Simulation summary

Formula & Case & Theory & Remark & log10 of the site-normalized net reaction rate in s⁻¹ at 150 °C, with competing channels neglected & log10 of the site-normalized net reaction rate in s⁻¹ at 250 °C, with competing channels neglected & log10 of the site-normalized net reaction rate in s⁻¹ at 350 °C, with competing channels neglected \\
\hline
bare Cu(111) surface & reaction Hf(MeCp)2Me(OMe) → Hf(MeCp)2(OMe)* + Me* (Hf(MeCp)2Me(OMe) = methoxo(methyl)bis(methylcyclopentadienyl)hafnium) at a full inhibitor layer of aniline (bound by aniline → C6H6N* + ½ H2; 5.4 per nm²), less one molecule per cell,, lateral cell area 1.48 nm², under 10 Pa of gas & transition-state theory on r²SCAN+rVV10 & not checked against measurements; a lower path may exist; a surface atom is drawn up, over an unknown barrier; from a constrained structure, not a true saddle; the product can fall back, so it assumes a further step that takes 1 s; with estimated vibrations & -32.2 & -29.0 & -26.8 \\
model native oxide of W: a-WO$_{3}$, 4.1 OH nm⁻² & reaction O-H* + Ru(tmm)(CO)3 → O-Ru(CO)3(tmm·H)* (Ru(tmm)(CO)3 = tricarbonyl(trimethylenemethane)ruthenium) at a full inhibitor layer of butylphosphonic acid (bound by BuPO3H2 + OH* → PC4H10O3* + H2O; 1.4 per nm²), lateral cell area 1.46 nm², under 10 Pa of gas & transition-state theory on HSE06-D3(BJ)//r²SCAN+rVV10 & not checked against measurements; one patch of a glass that a learned potential made; the product can fall back, so it assumes a further step that takes 1 s; with estimated vibrations & -2.7 & -4.9 & -6.3 \\